First-principles data

1. intermetallic MnCoNi2 [Pmm2], -4.5% biaxial strain in the (001) plane: LAK average DOS within approximately ±0.4 eV of the Fermi level 0.530 states/eV per atom, spin polarisation near the Fermi level -42.89 %, largest on-site spin moment 3.485 Bohr magnetons
2. chromium molybdenum nitride (CrMoN2) [Cm], -1.2% biaxial strain in the (100) plane: LDA (remark: doubtful: the cells may differ in a second way, such as a distortion that only some of them made, so their differences needn't come from the stated change) average DOS within approximately ±0.4 eV of the Fermi level 0.510 states/eV per atom
3. tantalum tungsten carbide (Ta3WC4) [C2/c]: TPSS average DOS within approximately ±0.4 eV of the Fermi level 0.313 states/eV per atom
4. Li2SrTa2Se7 [I4/mmm]: r2SCAN average DOS within approximately ±0.4 eV of the Fermi level 0.200 states/eV per atom
5. ordered TaReSe0.5Te3.5 [P3m1], at 3 GPa: rVV10 average DOS within approximately ±0.4 eV of the Fermi level 0.757 states/eV per atom
6. P8Pb3Si3 [P-6]: PBE average DOS within approximately ±0.4 eV of the Fermi level 0.393 states/eV per atom
7. Ti3VSi8 [Amm2]: LDA average DOS within approximately ±0.4 eV of the Fermi level 0.363 states/eV per atom
8. ordered WSe0.25Te1.75 [Pm], +1.5% biaxial strain in the (001) plane: PBE+D3(BJ) average DOS within approximately ±0.4 eV of the Fermi level 0.306 states/eV per atom, strain energy Es 5.569 meV per atom, half-trace of the in-plane stress tensor (compression negative) 2.437 GPa